Task: estimate the r2SCAN+rVV10 result for Bi₂Sr₄Te (I-42d, No. 122).
Answer: formation energy -1.4 eV/atom